| Formula | Symmetry | Case | Method | Remark | Result |
|---|---|---|---|---|---|
| aqueous Si-O scission with OH⁻ as the etching species (SiF$_{3}$-OSi(OH)F$_{2}$ cluster for SiO$_{2}$) | - | 3 further explicit waters, etchant at 1 mol/L, associative path | B3LYP-D4/C-PCM | this method missed its lab check | Gibbs energy rise at 25 °C (between the two points that set ωB97M-V's barrier) 65.4 kJ/mol |
| bare (111)-oriented aluminum surface | - | C atom (in CF; bonded to F, and to 3 Al of the surface) of reacted CF2 (split into CF (on Al) and F (on Al)), coverage 0.91 per nm² | PBEsol ΔSCF on r2SCAN+rVV10 geometries | its lab check passed, but had no case like this; other products may be lower | core-level C 1s binding energy (from the Fermi level, calibrated to one measured line) 283.92 eV |
| amorphous SiO$_{2}$ film surface with an areal OH density of 4.1/nm² | - | MoO2Cl2 adsorbed on a full inhibitor layer of pinacolborane (bound by HBpin + H* → BC6H12O2* + H2; 2.8 per nm²), 1.45 nm² cell, gas at 10 Pa | transition-state theory on optB88-vdW//r2SCAN+rVV10 | not checked against measurements; one patch of a glass that a learned potential made; the reference layer relaxed to a lower form; the slab has a lower form; with estimated vibrations | log10 of the equilibrium fractional coverage by the intact molecule, ignoring reactions (400 °C) -8.8 |
| rearranged form of amorphous InGaZnO4 with OH | - | recoil ejection of Ga(OH) from the surface, kick along the outward normal to the group Ga(OH) as a whole, which has 3 Ga-O bonds to the surface and whose Ga lies 2.48 Å below the highest atom, 1.16 nm² cell at 0 K | r2SCAN molecular dynamics | not checked against measurements; a learned potential made the glass | outward kinetic energy left to the GaO(OH) once it has escaped (estimated after a recoil of 19.68 eV) 5.99 eV |
| amorphous In-Ga-Zn-O (In:Ga:Zn = 1:2:1) | - | Zn atom (bonded to 4 O and 1 H; to 4 O without the defect; 2.02 Å from the defect) at an O vacancy holding two H (charge 0; as two H on metals; the missing O was bonded to 1 In, 2 Ga and 1 Zn; nearest metals Zn at 1.9 Å, Ga at 2.0 Å, In at 2.2 Å, Ga at 3.0 Å and Ga at 3.2 Å) | LAK on r2SCAN geometries | such values missed their lab check; a learned potential made the glass; includes a lasting rearrangement of the glass; the sign means little, as η is near 1 | quadrupole coupling C_Q of ⁶⁷Zn 23.7 MHz |
| the gas-phase dissociative electron attachment e⁻ + SiMe3(NEt2) → SiMe3 + NEt2⁻ | - | - | CCSD(T)//ωB97X-D3(BJ) | not checked against measurements | thermochemical threshold energy at 0 K 3.37 eV |
| Al$_{3}$Ti | I4/mmm | copper diffusion via vacancies, on Al's site, paired with a vacancy of Al | optB86b-vdW on r2SCAN geometries | not checked against measurements; the host rearranges differently round the pair and the lone vacancy | solute-vacancy binding energy (positive if they attract) 0.28 eV |
| CuAu-I ordered In$_{0.5}$Ga$_{0.5}$As | - | interstitial silicon, an ordered alloy, in the lowest form on its migration path | DFT-r2SCAN | a rival form or path lies close; not checked against measurements | lowest principal value of the elastic dipole (positive if it expands the crystal) (charge +2, Fermi level at the valence band top) 8.1 eV; middle principal value of the elastic dipole (positive if it expands the crystal) (charge +2, Fermi level at the valence band top) 12.5 eV; highest principal value of the elastic dipole (positive if it expands the crystal) (charge +2, Fermi level at the valence band top) 12.5 eV |
| bare TiN(100) | - | C atom (bonded to 3 H and N; one of 3 alike) of intact adsorbed NMe3, coverage 0.86 per nm² | r2SCAN ΔSCF on r2SCAN+rVV10 geometries | its lab check passed, but had no case like this; the hole is probably overscreened in this small cell | core-level C 1s binding energy (from the Fermi level, calibrated to one measured line) 287.10 eV |
| polar o-Hf$_{0.5}$Zr$_{0.5}$O$_{2}$ co-doped with cation-site La (6.25%) and anion-site F (3.12%) | - | stress-free, one quasi-random Hf15Zr15La2O62F2 cell, uniform polarization reversal with oxygen crossing the cation planes, through Pbcm | DFT-PBEsol | not checked against measurements | switching barrier 149.5 meV per formula unit; energy of the reversed state relative to the start, with the dopants left in place 6.7 meV per formula unit; spontaneous polarization (half the charge switched along c) 66.7 μC/cm² |
| amorphous ternary oxide containing indium and gallium in a mole ratio of 1 to 2 | - | O atom (neighbours Ga at 1.81 Å (which has 4 O), In at 2.05 Å (6 O), In at 2.09 Å (3 O); 3.72 Å from the defect) at an O vacancy holding one H (charge 0; as H on metal; the missing O was bonded to 2 In and 1 Ga; nearest metals Ga at 1.8 Å, In at 2.2 Å, In at 2.3 Å, Ga at 3.0 Å and Ga at 3.4 Å) | HSE06 on r2SCAN geometries | not checked against measurements; a learned potential made the glass; this form is never the stable one in HSE06 | isotropic ¹⁷O hyperfine coupling -73.0 MHz; principal ¹⁷O hyperfine value (smallest in size) -58.0 MHz; principal ¹⁷O hyperfine value (middle in size) -59.0 MHz; principal ¹⁷O hyperfine value (largest in size) -100 MHz |
| initially bare (110)-oriented rutile TiO$_{2}$ after replacement of 3.5 × 10¹⁴ O atoms/cm² with 2 Br per atom removed | - | reaction O(surface) + Br2(g) → 2 Br(surface) + 1/2 O2(g), 1.15 nm² cell | rev-vdW-DF2//r2SCAN+rVV10 | not checked against measurements; sensitive to the slab's thickness | mean reaction energy (from zero up to this coverage) 0.82 eV |
| amorphous HfO$_{2}$ film surface with an areal OH density of 6.7/nm² | - | reaction Ru(tmm)(CO)3 → Ru(tmm)(CO)2* + CO (Ru(tmm)(CO)3 = tricarbonyl(trimethylenemethane)ruthenium) at a full inhibitor layer of bis(dimethylamino)dimethylsilane (bound by SiMe2(NMe2)2 + H* → SiC4H12N* + C2H7N; 1.7 per nm²), less one molecule per cell,, 1.19 nm² cell, gas at 10 Pa | transition-state theory on r2SCAN+rVV10 | not checked against measurements; one patch of a glass that a learned potential made; with estimated vibrations | Arrhenius activation energy of desorption of the gaseous product (250 °C) 0.48 eV; log10 of the prefactor of desorption of the gaseous product in s⁻¹ (250 °C) 13.9; log10 of the rate constant of desorption of the gaseous product in s⁻¹ (250 °C) 9.2 |
| amorphous indium gallium zinc oxide (In:Ga:Zn = 1:1:2 in atomic ratio) with interstitial hydrogen | - | - | HISS | a learned potential made the glass; not checked against measurements; some of its traps are shallow in r2SCAN, and may ionise in a larger cell | standard deviation over sites of the transition level (+1/-1) 0.25 eV; standard deviation over sites of the transition level (+1/-1, after any downhill hop at each charge) 0.25 eV |
| gas-phase reaction Al(C2H5)2Br → AlH(C2H5)Br + C2H4 | - | - | RPBE//PBE0-D3(BJ) | the same calculation in ωB97M-V missed its lab check on main-group barriers | activation enthalpy at 298 K (one step) 124.2 kJ/mol |
| aqueous reaction Si(OSiH$_{3}$)$_{2}$(OH)-CH$_{3}$ + H2O (Si–C cleavage, low-k organosilicate cluster model) | - | 3 further explicit waters, in pure water, associative path | PBE0-D3(BJ)/SMD//B3LYP-D4 | this method missed its lab check; the change with temperature is unreliable | log10 of the Eyring rate per bond in s⁻¹ (80 °C, in pure water) -18.3; log10 of the Eyring rate per bond in s⁻¹ (160 °C, in pure water) -14.4 |
| an interstitial O2 molecule in amorphous In-Ga oxide (In:Ga = 3:1) | - | charge -2, as a peroxide ion, with O bonded to Ga at 1.87 Å, Ga at 2.27 Å, and O bonded to Ga at 1.95 Å, In at 2.26 Å, In at 2.42 Å | DFT-r2SCAN | a learned potential made the glass | O-O bond length 1.501 Å; highest harmonic wavenumber of the defect's atoms, with the host held 855 cm-1; mean Bader charge of that O -0.72 e |
| bare Mo(110) | - | reaction [C4H9S]* + MoCl5 → Cl* + [C4H9S]MoCl4* at a full inhibitor layer of butanethiol (bound by BuSH → C4H9S* + ½ H2; 5.9 per nm²), less one molecule per cell,, 1.54 nm² cell, gas at 10 Pa | transition-state theory on rev-vdW-DF2//r2SCAN+rVV10 | not checked against measurements; from a constrained structure, not a true saddle; other bonds change too; the top may be a constrained point on the way into the layer; with estimated vibrations | log10 of the reverse rate constant in s⁻¹ (400 °C) -10.5 |
| SiF$_{3}$N(CH$_{3}$)$_{2}$* → SiF$_{2}$N(CH$_{3}$)$_{2}$* + F* on Co/Si-terminated CoSi(100) | - | - | RPBE//rev-vdW-DF2 | not checked against measurements | reaction energy (each species adsorbed separately) -0.66 eV |
| gas-phase dissociative ionization e⁻ + Re(NMe2) → Re + NMe2⁺ + 2 e⁻ | - | - | PBE0-D3(BJ)//ωB97X-D3(BJ) | not checked against measurements; a ground state's spin is unsure; the ion is taken intact, though it has a lower isomer | thermochemical threshold energy at 0 K 10.99 eV |
| am-Al$_{2}$O$_{3}$ with a surface OH concentration of 7.2 per nm² | - | C atom (bonded to 3 H and C) of intact adsorbed BuOH, coverage 0.90 per nm² | HSE06 ΔSCF on r2SCAN+rVV10 geometries | not checked against measurements; one small patch, and a learned potential made the glass; the surface is metastable, as it has a lower form | core-level C 1s binding-energy shift (relative to C bonded to 3 H and C in gaseous BuOH) -0.30 eV |
| hexafluoroacetylacetone (enol) adsorbed on a free monolayer of MoS2 | - | coverage 0.72 per nm², intact | HSE06-D3//r2SCAN+rVV10 | not checked against measurements | adsorption energy (negative if bound) -0.63 eV |
| gas-phase reaction TaI2 → TaI + I | - | - | a collision-limit estimate on r2SCAN-D4//PBE0-D3(BJ) | not checked against measurements; a ground state's spin is unsure; spin-orbit coupling is treated only roughly | log10 of an upper bound on the high-pressure rate constant in s⁻¹ (200 °C) -27.1; log10 of an upper bound on the high-pressure rate constant in s⁻¹ (300 °C) -19.5; log10 of an upper bound on the high-pressure rate constant in s⁻¹ (400 °C) -14.2 |
| Σ5 (430)/(100)[001] asymmetric tilt grain boundary in CsCl-type RuAl | - | - | RPBE | not checked against measurements; may depend on the cell's size | grain boundary energy 1.270 J/m² |